Compound  Case  Functional  Remark  Result
α-Al$_{2}$O$_{3}$  O-site C paired with an O-site vacancy ($\mathrm{C_{O}}$–$\mathrm{V_{O}}$), charge 0, atom: C with 4 Al at 1.87 to 1.99 Å, part of the defect  DFT (r2SCAN)  -  ground-state q$_{Bader}$(C) -2.81 e
clean (111) surface of iridium  C atom (in CH2; bonded to 2 H, and to 2 Ir of the surface) of the adsorbed product of the step Me* → CH2* + H* (earlier: Me is adsorbed alone), coverage 0.98 per nm²  r2SCAN on r2SCAN+rVV10 geometries  the product may have lower forms  Bader atomic charge q(C) in the electronic ground state -0.29 e; QTAIM charge of C in the presence of the core hole, including the hole's charge -1.03 e; Bader electrons gained by the adsorbate upon core-hole creation (overestimates the charge transfer) 1.02
clean (110) surface of molybdenum  C atom (in CH3; bonded to 3 H, and to 3 Mo of the surface) of the adsorbed product of the step GaMe3 → GaMe2* + Me*, coverage 0.89 per nm²  r2SCAN on r2SCAN+rVV10 geometries  the product may have lower forms  Bader atomic charge q(C) in the electronic ground state -0.58 e; QTAIM charge of C in the presence of the core hole, including the hole's charge -1.29 e; Bader electrons gained by the adsorbate upon core-hole creation (overestimates the charge transfer) 0.65
amorphous SiO2 with 2.1 OSiMe3 and 2.1 OH per nm²  surface C atom (bonded to 3 H, and to Mo of the adsorbate; 1.0 Å below the adsorbate-free surface's top heavy atom) beside reacted MoF6 (split into CH3F5Mo (with CH3 from the slab, with no bond to the surface) and F (on Si)), coverage 0.69 per nm²  r2SCAN on r2SCAN+rVV10 geometries  one small patch, and a learned potential made the glass; the surface is metastable, as it has a lower form; other products may be lower  Bader atomic charge q(C) in the electronic ground state -0.33 e; QTAIM charge of C in the presence of the core hole, including the hole's charge -1.14 e